Calculations on the reaction Ru(EtCp)2 → Ru(EtCp)* + EtCp* (Ru(EtCp)2 = bis(ethylcyclopentadienyl)ruthenium) on amorphous HfO₂ with no terminating surface groups (A = 1.19 nm², P = 10 Pa) with transition-state theory on r2SCAN+rVV10 (remark: this method missed its lab check on sticking probabilities; a lower path may exist; crowded by its periodic images; one patch of a glass that a learned potential made; the product can fall back, so it assumes a further step that takes 1 s) yield a log10 of the net rate per site in s⁻¹, ignoring competing reactions (150 °C) of -15.4, a log10 of the net rate per site in s⁻¹, ignoring competing reactions (250 °C) of -10.2, a log10 of the net rate per site in s⁻¹, ignoring competing reactions (350 °C) of -8.3 and a log10 of the net rate per site in s⁻¹, ignoring competing reactions (450 °C) of -8.0.
With r2SCAN+rVV10, we obtain for the reaction [C6H6N]* + ZrCp(NMe2)3 → NMe2* + [C6H6N]Zr(C5H5)(NMe2)2* (ZrCp(NMe2)3 = (cyclopentadienyl)tris(dimethylamido)zirconium) at a full inhibitor layer of aniline (bound by aniline → C6H6N* + ½ H2; 4.5 per nm²), less one molecule per cell, on clean (100) surface of TiN (1.78 nm² periodic slab model) (remark: not checked against measurements; a product has no bond to the surface, and might desorb; other bonds change too) a reaction energy (from the separated reactants to the adsorbed products) of -0.69 eV.
Calculations on the reaction imidazole → N2C3H3* + H* (by N-H scission) on clean Ru(0001) (1.01 nm² periodic slab model) with r2SCAN+rVV10 (remark: this method missed its lab check on barriers) yield an activation barrier (from the adsorbed state) of 0.77 eV and a transition-state energy (relative to the separated reactants) of -1.27 eV.
Calculations on the reaction Hf(MeCp)2Me(OMe) → Hf(MeCp)2(OMe)* + Me* (Hf(MeCp)2Me(OMe) = methoxo(methyl)bis(methylcyclopentadienyl)hafnium) at a full inhibitor layer of aniline (bound by aniline → C6H6N* + ½ H2; 2.7 per nm²), less one molecule per cell, on clean W(110) (1.48 nm² periodic slab model) with rev-vdW-DF2//r2SCAN+rVV10 (remark: not checked against measurements; a product has no bond to the surface, and might desorb) yield a reaction energy (from the separated reactants to the adsorbed products) of -0.54 eV.